Computed values

[r2SCAN+rVV10] NO on chlorinated r-TiO2(110) with terminal and bridging Cl densities of 2.6 and 2.6 nm⁻², coverage 0.87 per nm², intact (remark: not checked against measurements; depends on the slab's thickness): E_slab+ads − E_slab − E_ads,free = -0.56 eV
[HSE06 on r2SCAN geometries] amorphous In-Ga oxide (In:Ga = 1:5), In atom (bonded to 6 O; to 5 O without the defect; 2.86 Å from the defect) at interstitial H (charge +1; as a hydroxyl; nearest metals Ga at 2.4 Å, Ga at 2.6 Å, Ga at 2.7 Å, In at 2.8 Å and In at 2.9 Å) (remark: such values missed their lab check, which had only other elements; a learned potential made the glass; the sign means little, as η is near 1): ¹¹⁵In nuclear quadrupole coupling constant (C_Q) = -177 MHz
[HISS] In_i near the a-Al2O3/a-InGaZn4O7 interface, 4.6 Å into the amorphous Al2O3 from interface 1, bonded to 5 O at charge +3, bonded to 1 Al + 3 O at charge +1 (remark: one site in one model; shallow levels aren't counted; includes a wider rearrangement of the stack): q for E_VBM ≤ EF ≤ E_CBM in a-InGaZn4O7 = 3 e
[DFT (r2SCAN)] tetragonal MoSi2 in I4/mmm, bound H–vacancy pair, with the vacancy on the Mo site, (remark: not checked against measurements): log10 of the vacancy-to-host-atom ratio at which half of the hydrogen is trapped at 100 °C = -9.8, log10 of the vacancy-to-host-atom ratio at which half of the hydrogen is trapped at 400 °C = -5.7, log10 of the vacancy-to-host-atom ratio at which half of the hydrogen is trapped at 800 °C = -3.8
[r2SCAN ΔSCF on r2SCAN+rVV10 geometries] (0001) face of hexagonal-phase La2O3 after hydroxylation, with OH at an areal density of 10.0 nm⁻², O atom (in C6H19N3OTa; bonded to H and Ta, and to 2 La of the surface; donating an H bond to O) of the adsorbed product of the step O-Ta(NMe2)4* + H2O → O-Ta(NMe2)3(OH)* + HNMe2 (earlier: Ta(NMe2)5 binds at O-H and loses NMe2 as HNMe2), coverage 0.83 per nm² (remark: not checked against measurements; one of several forms of this termination; the surface is metastable, as it has a lower form; the product may have lower forms; a little less sure, as it converged slowly): O 1s CLS relative to O coordinated to 2 H in an isolated H2O molecule = -5.23 eV, final-state relaxation contribution to the O 1s chemical shift from oxygen bonded to 2 hydrogen atoms in the free H2O molecule = -3.60 eV
[G0W0@ωB97X-D3(BJ)//ωB97X-D3(BJ)] gaseous InMe2(acac), name: (acetylacetonato)dimethylindium (remark: not checked against measurements): binding energy of occupied level 2, counted from the highest, with levels of like energy grouped = 9.5 eV, binding energy of occupied level 3, counted from the highest, with levels of like energy grouped = 9.9 eV, binding energy of occupied level 4, counted from the highest, with levels of like energy grouped = 10.3 eV, binding energy of occupied level 5, counted from the highest, with levels of like energy grouped = 11.9 eV, binding energy of occupied level 6, counted from the highest, with levels of like energy grouped = 12.4 eV, binding energy of occupied level 7, counted from the highest, with levels of like energy grouped = 13.1 eV
[hybrid DFT (HSE06)] 4H-SiC in P63mc, B-Mg pair (B_{C}–Mg_{Si}), on the quasi-cubic site of C and the quasi-cubic site of Si, net spin 1 μB at charge +2 and 2 μB at charge +1 (remark: it has rearranged away from the named sites; one charge is never the lowest (negative U); the same atoms are lower as another defect): mass-weighted lattice relaxation ΔQ between the +2 and +1 charge states = 1.47 amu^½ Å, largest single-atom relaxation between charge states +2 and +1 = 0.16 Å
[PBEsol ΔSCF on HSE06 geometries] amorphous Al2O3 film on amorphous SiO2, Al atom (bonded to 3 O at 1.79 to 1.89 Å and 1 Al at 2.73 Å; 1.5 Å from the defect's centre; 2.1 Å into the amorphous Al2O3 from the interface) at an O vacancy (charge 0; 2.6 Å into the amorphous Al2O3 from the interface) in a stack (remark: atoms' shifts narrowly missed their lab check; one small model of the interface; the frozen core made Al's shifts 12% off in test molecules): XPS binding-energy shift of Al 2p from the same atom's defect-free value = -0.85 eV, contribution of initial-state effects to the aluminum 2p XPS shift compared with the same atom without the defect = -0.27 eV, final-state (screening) contribution to the Al 2p binding energy shift relative to the same atom in the defect-free structure = -0.58 eV
[PBEsol on r2SCAN geometries] clean Al(111) surface after addition of 7.3 O/nm², recoil ejection of Al from the surface, kick along the outward normal to the Al atom, which has 8 Al-Al and 2 Al-O bonds to the surface and lies 0.70 Å below the highest atom, 0.83 nm² cell at 0 K (remark: the same calculation in r2SCAN missed its lab check on differences between elements' cohesive energies): energy required to fully detach neutral Al without re-optimisation of any atomic positions = 6.33 eV
[r2SCAN+rVV10] bare monoclinic HfO2(-111), reaction H2 → H* + H* (dissociative adsorption), 1.31 nm² cell (remark: not checked against measurements): reactant Ead (negative for exothermic adsorption) = -0.22 eV, ΔE_rxn (separated reactants → product) = 0.17 eV, ΔE from the isolated reactants to the product at the lowest-energy site found = 0.10 eV
[DFT (r2SCAN)] hexagonal Pd2Si in P-62m, K diffusing by the vacancy mechanism, on Pd's site, paired with a vacancy of Pd (remark: not checked against measurements; the host rearranges differently round the pair and the lone vacancy): impurity–vacancy binding energy (positive if attractive) = 0.52 eV
[optB88-vdW//rev-vdW-DF2] *CH3CH2OH → *CH2CH2OH + *H on Rh(111) predosed with fluorine to 9.9 atoms nm⁻², 1.01 nm² cell (remark: not checked against measurements): reaction energy with each species adsorbed separately = 0.64 eV
[hybrid DFT (HSE06)] hafnon (HfSiO4), vanadium dopant on a Hf site, with the pure elements as reservoirs (remark: a hybrid suits this metal reservoir poorly; not checked against measurements): formation energy for EF in the middle of the band gap = 4.15 eV, q minimizing the formation energy E_f(q) at EF = Eg/2 above the VBM = -1 e, ΔEf(q = +1) with the Fermi energy at the VBM = 4.10 eV, ΔEf(q = 0) with the Fermi energy at the VBM = 5.23 eV, ΔEf(q = -1) with the Fermi energy at the VBM = 7.77 eV, ΔEf(q = -2) with the Fermi energy at the VBM = 12.93 eV
[r2SCAN ΔSCF on r2SCAN+rVV10 geometries] bare AlN(10-10), O atom (in C5H2F5O2; bonded to C, and to Al of the surface; accepting an H bond from O) of reacted hexafluoroacetylacetone (enol) (split into C5H2F5O2 (on Al and N) and F (on Al)), coverage 1.08 per nm² (remark: its lab check passed, but had no case like this; other products may be lower): O 1s core-level binding energy (CLBE, from the surface's pre-adsorption vacuum level, aligned to one measured peak) = 536.85 eV
[r2SCAN on HSE06 geometries] monoclinic ZrO2, Sc-Sc pair (Sc_{Zr}–Sc_{Zr}), charge -1, spin 1/2, about C1 symmetry, nucleus: Sc with 7 O at 2.06 to 2.27 Å, part of the defect, 2.15 Å from the atom with the most spin (remark: not checked against measurements; this charge is never the stable one): e²qQ/h of ⁴⁵Sc = -4.79 MHz
[HSE06 on r2SCAN geometries] amorphous oxide of Ga and Zn in the atomic ratio 5:1, O atom (bonded to 2 Ga and 1 Zn at 1.80 to 2.03 Å), defect-free, quenched sample 7 (remark: such values missed their lab check; a learned potential made the glass): ¹⁷O quadrupole coupling C_Q (eQV_zz/h) = 4.09 MHz